* B6PBi3Sb2 (space group P3m1): DFT (r2SCAN) ΔE$_{f}$ 0.53 eV atom⁻¹
* Ge$_{2}$MoZr$_{2}$ (space group P4/mbm, tetragonal): DFT (r2SCAN) ΔE$_{f}$ -0.75 eV atom⁻¹
* CaCoSb$_{2}$ (space group P4/nmm, tetragonal): rMS-RPBEl (remark: doubtful: it includes the strain energy of another functional's geometry) ΔE$_{f}$ -0.44 eV atom⁻¹
* Co$_{3}$RuTiW (space group R3m, rhombohedral): mBEEF (remark: doubtful: it includes the strain energy of another functional's geometry) ΔE$_{f}$ -0.06 eV atom⁻¹
* CuGe$_{2}$Rb (space group P4$_{2}$/mmc, tetragonal): rSCAN ΔE$_{f}$ 0.46 eV atom⁻¹
* Co$_{4}$Ni$_{5}$Ru (space group P3m1, trigonal): DFT (PBEsol) ΔE$_{f}$ 0.06 eV atom⁻¹
* CoTi$_{4}$Zr (space group P4/mmm, tetragonal): DFT (r2SCAN) ΔE$_{f}$ -0.10 eV atom⁻¹
* In4GeS3 (space group I4/mmm): MACE-MPA-0 (machine-learned potential) ΔE$_{f}$ -0.32 eV atom⁻¹
* As$_{5}$Ga$_{6}$P (space group C2, monoclinic): SevenNet-0 (machine-learned potential) ΔE$_{f}$ -0.36 eV atom⁻¹
* Mg3NbAu4 (space group P4/mmm): DFT-LDA (remark: doubtful: it includes the strain energy of another functional's geometry) ΔE$_{f}$ -0.48 eV atom⁻¹
* CrHf$_{3}$N$_{4}$ (space group R$\bar{3}$m, rhombohedral): DFT (r2SCAN) (remark: doubtful: it includes the strain energy of another functional's geometry) ΔE$_{f}$ -1.66 eV atom⁻¹
* Pb$_{3}$Te$_{4}$Zn (space group R$\bar{3}$m, rhombohedral): DFT (PBEsol) ΔE$_{f}$ -0.29 eV atom⁻¹
* Cu$_{3}$FeTa$_{4}$ (space group Pmmm, orthorhombic): WC (remark: doubtful: it includes the strain energy of another functional's geometry) ΔE$_{f}$ 0.13 eV atom⁻¹
* chalcopyrite lithium gallium selenide: DFT (PBEsol) ΔE$_{f}$ -0.88 eV atom⁻¹
* NbTi$_{5}$ (space group Amm2, orthorhombic): SevenNet-0 (machine-learned potential) (remark: doubtful) ΔE$_{f}$ -0.01 eV atom⁻¹
* HfNb$_{2}$O$_{8}$Ti (space group P2/m, monoclinic): WC (remark: doubtful: it includes the strain energy of another functional's geometry) ΔE$_{f}$ -2.93 eV atom⁻¹